Formula & Symmetry & System & Theory & Remark & Surface energy [J/m2] \\
\hline
(10-14)-oriented TaMoC2 surface & No. 166 & - & r²SCAN+rVV10 & - & 1.6 \\
(101)-oriented orthorhombic CaZrO3 surface & - & - & r²SCAN+rVV10 & - & 1.5 \\
(10-10)-oriented Ba3MgTe2S3 surface & No. 193 & - & r²SCAN+rVV10 & - & 0.4 \\
(0001)-oriented YH3 surface & No. 194 & - & r²SCAN+rVV10 & - & 0.7 \\
BaCaSi & Pnma & (201) surface & r²SCAN+rVV10 & - & 0.8 \\
(001)-oriented CsRuGe surface & No. 129 & - & DFT (PBE) & - & 0.0 \\
(331)-oriented Ir2BeSi surface & No. 225 & - & DFT (PBE) & - & 1.8 \\
(11-20)-oriented AlB2-type USi2 surface & - & - & DFT (PBE) & - & 1.3 \\
(100)-oriented LuRhBi surface & No. 216 & - & r²SCAN+rVV10 & - & 1.4 \\
zinc-blende GeSi & F-43m & (111) surface & r²SCAN+rVV10 & may be polar & 1.7 \\
(110)-oriented LiMgPtSn surface & No. 216 & - & DFT (r2SCAN) & - & 0.9 \\
(111)-oriented LaPt3 surface & No. 221 & - & DFT (r2SCAN) & - & 1.3 \\